Calculated properties

Q: What does DFT-PBE give for Cd4H5F3 [No. 215] (remark: doubtful: it includes the strain energy of another functional's geometry)?
A: The energy of mixing from CdF2 and CdH2 in the Fm-3m structure is -10.34 meV/atom.